Computed values

r2SCAN+rVV10 gives NiTeSe<sub>2</sub> (space group No. 4) an electron band mass of 0.50 m_e.